| compound | theory | remark | log10 of an upper bound on the rate constant in cm³ molecule⁻¹ s⁻¹ (100 °C, high-pressure limit) | log10 of an upper bound on the rate constant in cm³ molecule⁻¹ s⁻¹ (200 °C, high-pressure limit) | log10 of an upper bound on the rate constant in cm³ molecule⁻¹ s⁻¹ (300 °C, high-pressure limit) | log10 of an upper bound on the rate constant in cm³ molecule⁻¹ s⁻¹ (400 °C, high-pressure limit) |
|---|---|---|---|---|---|---|
| the gas-phase protolysis AlF3 + N2H4 → Al(NH2NH)F2 + HF | collision-limit rate theory on CCSD(T)//ωB97X-D3(BJ) | the same calculation in ωB97M-V missed its lab check on rates; no saddle was found, and the real rate may be far lower; the pair may be trapped as a complex | -19.0 | -16.9 | -15.6 | -14.6 |
| the gas-phase ligand exchange Sc(N(CH3)2)3 + AlH3 → ScH(N(CH3)2)2 + AlH2(N(CH3)2) | collision-limit rate theory on r2SCAN-D4//ωB97X-D3(BJ) | not checked against measurements; no saddle was found, and the real rate may be far lower; the pair may be trapped as a complex | -9.4 | -9.4 | -9.3 | -9.3 |